When TiMoPd (P4/nmm) is calculated with r2SCAN, the softest optical mode frequency at q = 0 (negative if unstable) is 99.17 cm^-1.
We ran HSE06+D3 on Al₂Te₂ClBr (Cm) and found that its softest optical mode frequency at q = 0 (negative if unstable) is 35.33 cm^-1.
We ran PBEsol on NaCuS (P6₃/mmc) and found that its softest optical mode frequency at q = 0 (negative if unstable) is 62.45 cm^-1.
When Ca₂Bi₂O₇ (C2/m) is calculated with PET-OMat-S (machine-learned potential), the softest optical mode frequency at q = 0 (negative if unstable) is -109.6 cm^-1.